layered hexagonal AlN co-doped with 16.7 cat% Ca and 16.7 cat% Si, held flat, Al₃₂Ca₈Si₈N₄₈ SQS supercell, one configuration, coherent with wurtzite (0001) at +1% biaxial strain / r2SCAN+rVV10 / effective coordination number of Al: 3.6 / mean bond length of Al: 1.858 Å / effective coordination number of Ca: 4.5 / mean bond length of Ca: 2.194 Å / effective coordination number of Si: 3.5 / mean bond length of Si: 1.735 Å